Calculated properties

r2SCAN gives a Vac_Pt× center (5-fold site) in Pt2LuSi2 (P4/nmm) (supercell of 30 atoms) a density of states within about 0.4 eV of the Fermi level of 0.432 states/eV per atom.
HSE06 gives the (100) surface of CdFrP (P4/nmm) (slab thickness = 6.7 Å) a calculated band gap of 0.9 eV.
PBEsol predicts that the (010) surface of Al3Cu2NiHf2Sc (Amm2) (slab thickness = 11.1 Å) has a work function of 3.7 eV.
r2SCAN+D3(BJ) gives a sheet of Bi3Sb3S2Te7 (P1) (number of layers: 1) a formation energy of -0.2 eV/atom.
PET-OMat-S+D3(BJ) (machine-learned potential) predicts that AuKRbAs (Ama2) has a lowest optical phonon at the zone centre (negative if imaginary) of 45.33 cm⁻¹.
PBEsol gives Be2SnSiP4 (I-4) a mean electron effective mass of 0.32 m_e.
r2SCAN+SOC predicts that a P_Te center (site 1 of 2) in Sc4AsTe3 (I4/mmm) (1 of 12 replaced) has a density of states within about 0.4 eV of the Fermi level of 0.565 states/eV per atom.
TM predicts that Bi2S2Se (Immm) has a hole mass (harmonic mean over directions) of 0.255 m_e.
PBEsol predicts that an Al_Ga center (5-fold site) in Ga6Tb (P4/nbm) (1 of 24 replaced) has a substitution energy of 0.3 eV.
PBE0-1/3 predicts that a Sb_Pb center in PbBrI (Pnma) (1 of 8 replaced) has a calculated gap between filled and empty levels of 2.795 eV, a net spin moment of the cell of 1 μB and a largest spin moment on one atom of 0.476 μB.
PET-OMat-S (machine-learned potential) gives AlZnMn2 (P4/mmm) an elastic constant C44 of 107.1 GPa, a Poisson's ratio (Hill average) of 0.230, a longitudinal speed of sound in a polycrystal of 5.662 km/s, a transverse speed of sound in a polycrystal of 3.353 km/s and an elastic Debye temperature of 466.4 K.
HSEsol gives the (101) surface of Cu9Ag (P4/mmm) (slab thickness = 7.7 Å) (remark: doubtful: the k-mesh, or the interpolation on it, may be too coarse) a density of states within about 0.2 eV of the Fermi level of 0.235 states/eV per atom.
r2SCAN gives SrBa4B3N6 (Im-3m) a density of states within about 0.4 eV of the Fermi level of 0.469 states/eV per atom.
GAM gives Ni3Co4Fe (R3m) a net magnetic moment of 1.5 μB/atom.
HSE06 gives RuLaNaH6 (F-43m) a calculated widest gap near the Fermi level of 3.664 eV and a calculated gap between filled and empty levels of 3.664 eV.
r2SCAN+D3(BJ) gives a Nb_Ta center (site 2 of 2) in 6R-tantalum(IV) sulfide (1 of 8 replaced) a density of states within about 0.4 eV of the Fermi level of 0.502 states/eV per atom.
LDA predicts that Ir7Ta (Fm-3m) has a density of states within about 0.4 eV of the Fermi level of 0.759 states/eV per atom.
HSE06 gives the (110) surface of NiVGe (Pnma) (slab thickness = 9.3 Å) (remark: doubtful: it includes the strain energy of another functional's geometry) a surface energy of 2.2 J/m2.
SevenNet-l3i5 (machine-learned potential) predicts that SnGe3STe2Se (P1) has a bulk modulus of 29 GPa.
r2SCAN predicts that Pd7MgSb2As2 (C2/m) has a lattice constant a of 5.510 Å, a lattice constant b of 5.510 Å, a lattice constant c of 15.30 Å, a density of 8.448 g/cm³, a mean distance to the nearest neighbour of 2.534 Å and a β of the conventional cell of 100.3 °.
PBEsol gives a (010) film of SrNiF4 (about 7 Å thick (on the ordered crystal's own axes), with Cl for the outermost F) a mean distance to the nearest neighbour of 2.091 Å, a height between the outermost atoms of 6.701 Å and a distance from a replaced site to the nearest atom of the rest of the film of 2.255 Å.
LDA gives an Al_Zn center in ZnLa2N2 (I4/mmm) (1 of 5 replaced) a density of states within about 0.4 eV of the Fermi level of 0.253 states/eV per atom.
WC predicts that Sc10Ge3Te3 (P31m) has a density of states within about 0.4 eV of the Fermi level of 0.821 states/eV per atom.
PBEsol gives a Te_Al center (13-fold site) in Al2Fe3Si3 (P-1) (1 of 8 replaced) a net spin moment of the cell of 3 μB and a largest spin moment on one atom of 0.465 μB.